r2SCAN predicts that the point defect Rh_In in bixbyite indium sesquioxide (lowest-energy structure taken separately for each charge) (remark: not checked against measurements) has a trace of the relaxation volume tensor for q = +2, E_F at the VBM of -4.1 Å^3 and a ΔV_rel (q = +2, E_F = E_C) of 6.7 Å^3.
PBEsol gives Cd on Ni's site in B2 NiAl (space group Pm-3m) (remark: not checked against measurements) a relaxation volume of 11.2 Å^3, a strain derivative of the formation energy under tensile biaxial strain in the (001) plane of -84 meV/% and a formation energy change per unit tensile strain under [100] uniaxial stress of -25 meV/%.
r2SCAN gives Ru migration by the vacancy mechanism in RuTi (space group Pm-3m) (self-diffusion) a defect relaxation volume in the ground state of -3.6 Å^3 and a defect relaxation volume in the saddle-point configuration of 1.5 Å^3.
DD-r2SCAN predicts that the point defect Zr_Y in bixbyite yttrium(III) oxide (lowest-energy structure taken separately for each charge) (remark: not checked against measurements) has a relaxation volume in charge state 0 of -4.7 Å^3.
HSE06 gives interstitial Cl in BN (space group F-43m) (in the lowest form on its migration path) (remark: not checked against measurements) a trace of the relaxation volume tensor for q = +1, E_F at the VBM of 19.9 Å^3 and a ΔV_rel (q = +1, E_F = E_C) of 20.4 Å^3.
PBEsol predicts that the point defect Mnᵢ in m-zirconium oxide (minimum-energy geometry along the jump path) (remark: a rival form or path lies close; not checked against measurements) has a trace of the relaxation volume tensor for q = +3, E_F at the VBM of 6.8 Å^3 and a ΔV_rel (q = +3, E_F = E_C) of 9.7 Å^3.
PBEsol gives the Si_C–V_C center in C (carbon) (space group Fd3̄m) (minimum-energy geometry along the jump path) (remark: the same calculation in r2SCAN missed its lab check) a trace of the relaxation volume tensor for q = -2, E_F at the VBM of 3.0 Å^3 and a ΔV_rel (q = -2, E_F = E_C) of 1.4 Å^3.
r2SCAN gives the point defect Al_Nb in Nb (niobium metal) (space group Im3̄m) a ΔV_rel, 216-site supercell of -2.5 Å^3, a minimum interatomic distance between the defect atom and Nb of 2.88 Å and a Bader charge on the Al point-defect atom of -0.28 e.
r2SCAN gives Ir on Si's site in beta-Si3N4 (space group P63/m) (in its lowest form at each charge) (remark: the spin is unsure; not checked against measurements) a trace of the relaxation volume tensor for q = -1, E_F at the VBM of 9.1 Å^3 and a ΔV_rel (q = -1, E_F = E_C) of 6.8 Å^3.
DD-r2SCAN gives the Mg_Ga–Fᵢ center in wurtzite gallium(III) nitride (space group P6₃mc) (lowest-energy structure taken separately for each charge) (remark: not checked against measurements) a relaxation volume in charge state 0 of 12.2 Å^3, a slope of the defect formation energy versus biaxial strain in the (001) plane (tensile positive) for charge state 0 of -155 meV/%, a strain sensitivity of the defect formation energy under [100] uniaxial tensile stress, signed minimum over orientations (q = 0) of -58 meV/% and a strain derivative of the defect formation energy for uniaxial stress along [100] (tensile strain positive), charge state 0, maximum over defect orientations of -41 meV/%.
r2SCAN predicts that the point defect Naᵢ in wurtzite zinc(II) oxide (minimum-energy geometry along the jump path) (remark: a rival form or path lies close; not checked against measurements) has a trace of the relaxation volume tensor for q = +1, E_F at the VBM of 10.8 Å^3 and a ΔV_rel (q = +1, E_F = E_C) of 12.5 Å^3.
r2SCAN predicts that the point defect Al_Ru in RuAl (ruthenium aluminide) (space group Pm3̄m) has a ΔV_rel, 216-site supercell of 3.0 Å^3, a minimum interatomic distance between the defect atom and Al of 2.72 Å and a Bader charge on the Al point-defect atom of 0.77 e.
r2SCAN predicts that the point defect Clᵢ in Pt₂Si (diplatinum silicide) (space group I4/mmm) (remark: a host atom left its site as it relaxed; may depend on the cell's size) has a ΔV_rel, 216-site supercell of 25.1 Å^3, a minimum interatomic distance between the defect atom and Si of 2.14 Å and a Bader charge on the Cl point-defect atom of -0.62 e.
r2SCAN predicts that interstitial Cl (Clᵢ) diffusion in Ta₂N (ditantalum nitride) (space group P3̄1m) (at rest Cl takes a site of N and pushes that atom out, at the highest saddle for diffusion within the (001) plane, Cl next to 6 Ta and 4 N) (remark: rough, from a coarse k-mesh) has a relaxation volume of 15.2 Å^3.
r2SCAN predicts that the point defect Yᵢ in diamond cubic silicon (lowest-energy structure taken separately for each charge) has a trace of the relaxation volume tensor for q = +2, E_F at the VBM of 26.2 Å^3, a ΔV_rel (q = +2, E_F = E_C) of 20.5 Å^3, a dE_f/dε_∥ ((001) biaxial strain, tension positive, charge state +2, E_F = E_VBM) of -200 meV/%, a minimum ∂E_form/∂ε over orientations, uniaxial tension along [110] with lateral relaxation, charge state +2, Fermi level at E_v of -97 meV/% and a maximum strain derivative of the defect formation energy over orientations, uniaxial tension along [110], charge state +2, Fermi level at the VBM of -91 meV/%.
PBEsol gives the point defect Fᵢ in bcc molybdenum (minimum-energy geometry along the jump path) (remark: this method missed its lab check) a relaxation volume of 11.3 Å^3.
HSE06 predicts that the point defect Alᵢ in α-germanium (minimum-energy geometry along the jump path) (remark: the same calculation in r2SCAN missed its lab check) has a trace of the relaxation volume tensor for q = +1, E_F at the VBM of 21.7 Å^3 and a ΔV_rel (q = +1, E_F = E_C) of 29.8 Å^3.
r2SCAN predicts that the point defect V_Ca in CaF₂ (calcium fluoride) (space group Fm3̄m) (lowest-energy structure taken separately for each charge) (remark: not checked against measurements) has a trace of the relaxation volume tensor for q = -1, E_F at the VBM of 9.4 Å^3 and a ΔV_rel (q = -1, E_F = E_C) of -1.3 Å^3.
HSE06 predicts that the Al_Hf–V_O center in m-hafnium dioxide (lowest-energy structure taken separately for each charge) (remark: not checked against measurements) has a trace of the relaxation volume tensor for q = +1, E_F at the VBM of -4.0 Å^3, a ΔV_rel (q = +1, E_F = E_C) of -3.9 Å^3, a dE_f/dε_∥ ((001) biaxial strain, tension positive, charge state +1, E_F = E_VBM) of 155 meV/% and a strain derivative of the defect formation energy under uniaxial tension along [100], charge state +1, Fermi level at the VBM of 45 meV/%.
r2SCAN gives the point defect Cu_Al in θ-copper dialuminide (remark: not checked against measurements) a relaxation volume of -4.3 Å^3, a strain derivative of the formation energy under tensile biaxial strain in the (001) plane of -2 meV/% and a formation energy change per unit tensile strain under [100] uniaxial stress of -1 meV/%.
r2SCAN gives the N_As–V_As center in zinc-blende gallium(III) arsenide (lowest-energy structure taken separately for each charge) a trace of the relaxation volume tensor for q = +3, E_F at the VBM of -3.7 Å^3, a ΔV_rel (q = +3, E_F = E_C) of 49.5 Å^3, a lowest (most negative or least positive) strain derivative of the formation energy among defect orientations, (001) biaxial tension, charge state +3, Fermi level at the valence band maximum of -30 meV/%, an upper bound over defect orientations of the formation energy change per unit tensile biaxial strain in the (001) plane, charge +3, Fermi level at VBM of 43 meV/%, a minimum ∂E_form/∂ε over orientations, uniaxial tension along [110] with lateral relaxation, charge state +3, Fermi level at E_v of -41 meV/% and a maximum strain derivative of the defect formation energy over orientations, uniaxial tension along [110], charge state +3, Fermi level at the VBM of 26 meV/%.
r2SCAN predicts that H migration by the interstitial mechanism in Ni2Al3 (space group P-3m1) (at the highest saddle for diffusion within the (001) plane, H next to 3 Ni and 2 Al) (remark: rough, from a coarse k-mesh) has a relaxation volume of 3.5 Å^3.
PBEsol predicts that the Zr_Cu–V_Cu center in Cu (copper) (space group Fm3̄m) (minimum-energy geometry along the jump path) (remark: this method missed its lab check) has a relaxation volume of 5.7 Å^3.
r2SCAN predicts that the point defect Ti_La in hexagonal lanthanum(III) oxide (space group P3̄m1) (lowest-energy structure taken separately for each charge) (remark: not checked against measurements) has a trace of the relaxation volume tensor for q = +1, E_F at the VBM of -1.0 Å^3, a ΔV_rel (q = +1, E_F = E_C) of -0.7 Å^3, a dE_f/dε_∥ ((001) biaxial strain, tension positive, charge state +1, E_F = E_VBM) of 197 meV/% and a strain derivative of the defect formation energy under uniaxial tension along [100], charge state +1, Fermi level at the VBM of 38 meV/%.
r2SCAN predicts that the Al vacancy at the unstable stacking fault for 1/6[112̄](111) slip in Al (aluminum) (space group Fm3̄m) has a relaxation volume at a bulk-like site far from the fault plane of -3.7 Å^3.
DD-r2SCAN gives a vacancy of O next to a vacancy of O in alpha-Al2O3 (space group R-3c) (in its lowest form at each charge) (remark: not checked against measurements) a trace of the relaxation volume tensor for q = +1, E_F at the VBM of 0.0 Å^3 and a ΔV_rel (q = +1, E_F = E_C) of 8.0 Å^3.
HSE06 gives the O_P–P_In center in zinc-blende indium(III) phosphide (space group F4̄3m) (lowest-energy structure taken separately for each charge) (remark: an unsure charge correction) a trace of the relaxation volume tensor for q = +3, E_F at the VBM of 4.1 Å^3 and a ΔV_rel (q = +3, E_F = E_C) of 46.7 Å^3.
HSE06 gives the point defect Cᵢ in zinc-blende Si₀.₅Ge₀.₅ (ordered phase of the alloy, minimum-energy defect configuration at each q) (remark: not checked against measurements) a relaxation volume in charge state 0 of 9.3 Å^3, a lowest (most negative or least positive) strain derivative of the formation energy among defect orientations, (001) biaxial tension, q = 0 of -150 meV/%, an upper bound over defect orientations of the formation energy change per unit tensile biaxial strain in the (001) plane, defect charge 0 of 109 meV/%, a strain sensitivity of the defect formation energy under [110] uniaxial tensile stress, signed minimum over orientations (q = 0) of -72 meV/% and a strain derivative of the defect formation energy for uniaxial stress along [110] (tensile strain positive), charge state 0, maximum over defect orientations of 105 meV/%.
DD-r2SCAN predicts that the V_O–V_Si center in ZrSiO₄ (zirconium orthosilicate) (space group I4₁/amd) (lowest-energy structure taken separately for each charge) (remark: not checked against measurements) has a trace of the relaxation volume tensor for q = -2, E_F at the VBM of 6.0 Å^3, a ΔV_rel (q = -2, E_F = E_C) of -2.6 Å^3, a dE_f/dε_∥ ((001) biaxial strain, tension positive, charge state -2, E_F = E_VBM) of -94 meV/%, a minimum ∂E_form/∂ε over orientations, uniaxial tension along [100] with lateral relaxation, charge state -2, Fermi level at E_v of -88 meV/% and a maximum strain derivative of the defect formation energy over orientations, uniaxial tension along [100], charge state -2, Fermi level at the VBM of -2 meV/%.
RPBE gives Ta on Ti's site in rock-salt TiN (space group Fm-3m) (remark: not checked against measurements) a relaxation volume of 2.8 Å^3, a strain derivative of the formation energy under tensile biaxial strain in the (001) plane of -71 meV/% and a formation energy change per unit tensile strain under [100] uniaxial stress of -29 meV/%.
HSE06 gives Al on Ge's site in rutile GeO2 (space group P42/mnm) (in its lowest form at each charge) (remark: not checked against measurements) a trace of the relaxation volume tensor for q = -1, E_F at the VBM of -0.1 Å^3, a ΔV_rel (q = -1, E_F = E_C) of -8.5 Å^3, a dE_f/dε_∥ ((001) biaxial strain, tension positive, charge state -1, E_F = E_VBM) of -4 meV/% and a strain derivative of the defect formation energy under uniaxial tension along [100], charge state -1, Fermi level at the VBM of -1 meV/%.
DD-r2SCAN gives the point defect V_O in MgO (magnesia) (space group Fm3̄m) (lowest-energy structure taken separately for each charge) (remark: not checked against measurements) a trace of the relaxation volume tensor for q = +1, E_F at the VBM of 2.4 Å^3 and a ΔV_rel (q = +1, E_F = E_C) of 12.8 Å^3.